Calculated properties

1. Ba2Pt4Ga3Ge [No. 115]: DFT (r2SCAN) interband imaginary permittivity ε″ at 3 eV 8.0, interband imaginary permittivity ε″ at 5 eV 5.7
2. Cs2Rb2OCl2 [No. 139]: r2SCAN+rVV10 electron effective mass in the ab plane 0.44 mₑ, electron effective mass along the c axis 0.54 mₑ
3. KFePt3O8 [No. 8]: DFT (r2SCAN) largest sphere-integrated spin magnetic moment 3.80 μB
4. Ag5CuBr8 [No. 82]: r2SCAN+rVV10 volume per atom 25.8 Å³/atom
5. C6H16N2O6P2Pb [No. 15]: r2SCAN shifted to the HSE06 gap with spin–orbit coupling refractive index in the long-wavelength limit 1.71, electronic part of the relative permittivity (εel) 2.91, real part of the complex refractive index at 589 nm 1.73, Δn(λ → ∞) 0.038, Δn at 589 nm 0.040, Abbe no. 39
6. MnSb3(PO4)4 [Pm]: r2SCAN+U shortest P–O distance 1.51 Å, shortest Mn–O distance 1.91 Å, shortest Sb–O distance 1.96 Å
7. Zr2IrAu [No. 38]: DFT (r2SCAN) ρλ product along the least favorable axis 19.8 ×10⁻¹⁶ Ω m²
8. Mg2Au6Sn [C2/m]: DFT (r2SCAN) (remark: elastically unstable) C44 -2.7 GPa, C55 35.2 GPa, C66 -17.0 GPa, C15 -5.7 GPa, C25 -13.7 GPa, C35 -6.6 GPa